Computed values

## gaseous GaMe2(O2CH), name: (formato)dimethylgallium
B2GP-PLYP-D3(BJ)//ωB97X-D3(BJ) results
remark: not checked against measurements
vertical ionisation energy (VIE): 10.12 eV
IP_ad: 9.19 eV
adiabatic EA (anion rearranges during geometry optimization): 0.02 eV
VDE (rearranged anion): 1.77 eV